Calculated properties

[PBE] Pb2ZrTiO6 (space group I4/m) (remark: doubtful): mean electron effective mass = 0.82 electron masses
[HSE06@PBE] Ge3Si3N8 (space group R3): theoretical smallest direct gap = 4.533 eV
[PBEsol] trigonal Sn2CuPt (space group P-3m1), under biaxial strain of +0.8% in the (0001) plane: strain normal to the (0001) plane = -0.646 %
[LDA] rhombohedral Al2BiScO6 (space group R3): formation energy = -2.91 eV per atom
[vdW-DF-C09] Cd3AsSb (space group Pm-3m): density of states within about 0.2 eV of the Fermi level = 0.873 states/eV per atom
[r2SCAN] monoclinic Sn2Zn3Ag3 (space group Pm): lattice constant a = 5.680 Å, lattice constant b = 4.315 Å, lattice constant c = 6.165 Å, density = 8.322 g/cm³, mean distance to the nearest neighbour = 2.736 Å, β of the conventional cell = 91.10 °
[MACE-MPA-0 (machine-learned potential)] trigonal V3Ti3C4 (space group P3m1): lowest optical phonon at the zone centre (negative if imaginary) = -82.48 cm⁻¹
[PBE] rhombohedral ordered LiTa0.5Nb0.5O3 (space group R3), uniaxial strain ∥ [0001]: +0.8%: lattice constant a = 5.178 Å, lattice constant c = 14.07 Å, density = 5.851 g/cm³, mean distance to the nearest neighbour = 1.939 Å, shortest distance from Ta to its first shell of neighbours = 1.911 Å, longest distance from Ta to its first shell of neighbours = 2.121 Å